Calculations on BaPb$_2$Sb$_2$ [Cmc2$_1$] with SCAN (remark: doubtful: it includes the strain energy of another functional's geometry) yield an E$_{form}$ of -0.46 eV atom⁻¹.